First-principles data

gas-phase oxidative addition CuCp + SiH2Cl2 → CuH(SiHCl2)Cp
functional: ωB97X-D3(BJ)
Cu partial charge in the first reactant (Hirshfeld scheme): 0.42 e
r(Si-H) for the reacting bond of reactant 2: 1.47 Å
Mayer bond order (MBO) of the reactive Si–H bond in the second reactant: 0.94
Hirshfeld atomic charge q(Si) in the second reactant: 0.35 e